When decohesion at a (0001) layer of selenium atoms substituting for cobalt in cobalt metal (Co) [P6_3/mmc] (Se coverage 4.78 atoms nm⁻² or 1 per 4 primitive 1×1 cells of the plane, no net cell charge, cut through a 1.98 Å interlayer gap, Se embedded in the bulk before separation) is calculated with PBEsol, the Bader charge on Se is -0.36 e, the shortest Se-Co interatomic distance is 2.457 Å, the local magnetic moment on Se is 0.01 μ_B and the expansion perpendicular to the sheet is 0.10 Å. We ran r2SCAN on Se_Ru at the (10-12) CTB in elemental ruthenium (Ru) [P6_3/mmc] and found that its net Bader charge on Se at the tighter of the fault-plane sites is -0.34 e, its Se nearest-neighbor distance, tighter site in the fault plane is 2.508 Å, its Bader charge on Se in the bulk-like region far from the fault is -0.34 e, its dNN(Se) far from the fault is 2.651 Å and its relaxation volume far from the fault is 2.6 Å^3. When a substitutional Se impurity at the O site (Se(O)) in B4 zinc monoxide (charge +2, atom: Se with 1 O at 1.94 Å and 4 Zn at 2.39 to 2.61 Å, part of the defect) is calculated with r2SCAN, the net Bader charge on Se in the ground state is -0.12 e. When Se_Si at the ESF on the (111) plane in elemental silicon (Si) [Fd-3m] (q = 0) is calculated with r2SCAN (VASP), the net atomic charge of Se from Bader analysis, site nearest the fault plane is -0.8 e, the d_min(Se–Si) at the site closest to the fault plane is 2.497 Å, the distance of the Se atom from its nominal position when occupying the site nearest the fault plane is 0.00 Å, the Bader charge on Se in the bulk-like region far from the fault is -0.8 e, the shortest Se–Si bond length far from the fault is 2.545 Å and the Se off-site displacement (far from the fault plane) is 0.00 Å.